Computed values

Formula; Case; Method; Remark; Result
clean TiN(100); "reaction [C6H5N]H* + MoF6 → [C6H5N]MoF5* + HF at a full inhibitor layer of aniline (bound by aniline → C6H6N* + ½ H2; 4.5 per nm²), less one molecule per cell,, A = 1.78 nm² per cell"; optB88-vdW//r²SCAN+rVV10; "not checked against measurements; the top may be a constrained point on the way into the layer"; transition-state energy relative to the separated reactants -1.11 eV
clean molybdenum (110) surface; "reaction AlEt3 → C6H14Al* + H* (by C-H scission; AlEt3 = triethylaluminium), at a gas pressure of 10 Pa, in a 1.12 nm² simulation cell"; transition-state theory on rev-vdW-DF2//r²SCAN+rVV10; "this method missed its lab check on sticking probabilities; a lower path may exist; with estimated vibrations"; "log10 of the net rate per site in s⁻¹ at 150 °C, for this reaction in the absence of competing ones 4.4; log10 of the net rate per site in s⁻¹ at 250 °C, for this reaction in the absence of competing ones 4.3; log10 of the net rate per site in s⁻¹ at 350 °C, for this reaction in the absence of competing ones 4.3; log10 of the net rate per site in s⁻¹ at 450 °C, for this reaction in the absence of competing ones 4.3"
gas-phase abstraction Ru(EtCp)(dmpd) + H → Ru(CH3C(CH2)CHC(CH2)CH2)(EtCp) + H2; dmpd: 2,4-dimethylpentadienyl; ωB97M-V//ωB97X-D3(BJ); this method missed its lab check on activation energies; 298 K activation enthalpy for the doublet channel measured from the separated-reactant asymptote 28.4 kJ/mol
sphalerite ZnTe; -; DFT-HSE06; -; isotropic on-site force constant of Zn 5.2 eV/Å²
diamond cubic Si; point defect Nb_i, charge 0, spin 1/2, about C3v symmetry, nucleus: Si with 4 Si at 2.31 to 2.40 Å and 1 Nb at 2.52 Å, 2.52 Å from the atom with the most spin; r²SCAN on HSE06 geometries; sensitive to the k-mesh; Voronoi spin population of the atom 0.007 electrons
amorphous ternary oxide containing gallium and zinc in a mole ratio of 5 to 1; "Ga atom (neighbours O at 1.85, 1.86, 1.86 and 1.87 Å; nearest metal Ga at 3.11 Å; 1.67 Å from the defect) at an O vacancy (charge +1; the missing O was bonded to 2 Ga and 1 Zn; nearest metals Ga at 1.7 Å, Ga at 2.5 Å, Zn at 2.8 Å, Ga at 3.4 Å and Ga at 3.6 Å)"; LAK on r²SCAN geometries; "a learned potential made the glass; it may ionize in a larger cell; this form is never the stable one in HSE06"; "spin-up minus spin-down s-electron count in the atomic PAW sphere 0.012 electrons; n_p↑ − n_p↓ within the atomic PAW sphere 0.007 electrons; d contribution to the atomic spin moment inside the PAW sphere 0.000 electrons"
hexagonal SiC (4H, P6₃mc) with 3.0×10²¹ Ga atoms/cm³ occupying 6.25% of the C positions; periodic supercell, dopant charge state q = 0, h site next to 4 Si, undoped r2SCAN cell parameters, site point group 3m, SOC not included; TASK on r²SCAN geometries; "not checked against measurements; another form is close in energy, and other methods may prefer it; the valence band edge is ill-defined"; "theoretical mean energy of the second-lowest minority-spin impurity band in the gap (above the valence band edge) 1.07 eV; theoretical bottom of the second-lowest minority-spin impurity band in the gap (above the valence band edge) 0.57 eV; theoretical top of the second-lowest minority-spin impurity band in the gap (above the valence band edge) 2.70 eV; filling of the second-lowest minority-spin impurity band in the gap 84 %; share on Ga of the second-lowest minority-spin impurity band in the gap 33 %; fraction of the second-lowest minority-spin in-gap impurity band localized on the neighbors of Ga 27 %"
InGaZnO4 (amorphous, low density, 4.75 g/cm³); "Zn atom (bonded to 4 O; to 3 O without the defect; 3.87 Å from the defect) at an O vacancy (charge +2; the missing O was bonded to 3 In; nearest metals In at 2.3 Å, In at 2.5 Å, In at 2.7 Å, Ga at 3.2 Å and Ga at 3.6 Å)"; LAK on r²SCAN geometries; "such values missed their lab check; a learned potential made the glass"; electric quadrupole interaction constant C_Q(⁶⁷Zn) -29.0 MHz
argutite (GeO2); N_O–As_Ge center, charge 0, atom: N with 1 As at 1.78 Å and 2 Ge at 1.85 to 1.86 Å, part of the defect; DFT-r2SCAN; -; ground-state partial charge on nitrogen from Bader analysis -1.51 e
Bi at the Σ9 (221)[1-10] symmetric tilt grain boundary in fcc Cu; substituting for Cu 2.7 Å from the boundary plane, one solute atom per 0.77 nm²; DFT-r2SCAN; this method missed its lab check; impurity segregation energy with respect to the substitutional position in bulk Cu (negative = attractive) -0.20 eV
O2 molecule at an interstitial site in amorphous InGaZnO with an In:Ga:Zn ratio of 3:1:2; E_F = E_CBM, with respect to O2(g), site bordering a void, geometry at charge 0: spin-triplet O2, both O atoms without metal bonds; DFT-r2SCAN; "a learned potential made the glass; not checked against measurements, and a related check on crystals missed; without dispersion; one site in one model; includes a lasting rearrangement of the glass"; defect formation energy, q = -1 0.20 eV
amorphous SiO2 surface with OH at an areal density of 4.1 nm⁻²; "P atom (in a molecule with no bond to the surface; bonded to 3 O and C) of intact adsorbed BuPO3H2, surface concentration Γ = 0.69 nm⁻²"; PBEsol ΔSCF on r²SCAN+rVV10 geometries; "its lab check passed, but had no case like this; one small patch, and a learned potential made the glass; the surface is metastable, as it has a lower form"; BE(P 2p3/2) relative to E_vac of the surface prior to adsorption (single-line experimental calibration) 139.13 eV
SiO2/4H-SiC (polar faces, model 2); "Si atom (bonded to 3 C at 1.81 Å; 0.0 Å from the defect's centre; 1.1 Å into the 4H-SiC from the interface at the Si face (0001) of 4H-SiC) at a Si dangling bond (backed by three C) (charge +1; 1.1 Å into the 4H-SiC from the interface at the Si face (0001) of 4H-SiC) in a stack"; DFT-HSE06; one small model of the interface; IAO partial charge on Si in the ground state 1.21 e
M-phase (P21/c) ZrO2 (001) film with 6 layers of metal ions and vacuum on both sides; adsorbate-free (1 × 2) surface unit cell; HSE06 on r²SCAN+rVV10 geometries; "this method missed its lab check; the k-mesh can miss a band edge"; ionisation potential from the bulk valence band maximum averaged over the two faces 8.65 eV
monoclinic (P21/c) Hf0.5Zr0.5O2 with Mo on 12.5% of the cation sites and compensating vacancies on 6.25% of the cation sites; stress-free, one quasi-random Zr14Hf12Mo4O64 cell; DFT-HSE06; not checked against measurements; "smallest pseudocubic lattice constant 5.106 Å; middle pseudocubic lattice parameter 5.153 Å; longest pseudocubic lattice constant 5.371 Å"
Sn substituting for Ga, with F added, near the a-Al2O3/a-InGaZnO4 interface; 0.6 Å from interface 1 on the amorphous InGaZnO4 side; DFT-HSE06; "one site in one model; includes a wider rearrangement of the stack; not checked against measurements"; "binding energy with respect to atomic F (positive = exothermic binding), q = +1 → +1 0.71 eV; binding energy of F relative to a free F atom (positive if bound), Fermi level at the VBM of amorphous InGaZnO4 2.12 eV"